formula & symmetry & theory & remark & result \\
\hline
Ag2SnSTe2 & Cmc21 & PET-OMat-S (machine-learned potential) & - & modulus of rigidity (Hill average) 11.60 GPa; E_Hill 31.69 GPa; highest Gamma-point phonon wavenumber of the calculated cell 263.3 cm^-1; isotropic Poisson ratio (VRH) 0.366; speed of sound (longitudinal, polycrystalline) 3.141 km/s; speed of sound (shear waves, polycrystal) 1.444 km/s \\
SrTaPt & P4/nmm & SevenNet-l3i5 (machine-learned potential) & doubtful: it relaxed to a cell whose proportions differ from the given one's by over 8% & modulus of rigidity (Hill average) 18.71 GPa; E_Hill 51.90 GPa; elastic constant C11 99.19 GPa; elastic constant C12 54.51 GPa; elastic constant C13 68.07 GPa; elastic constant C33 116.6 GPa \\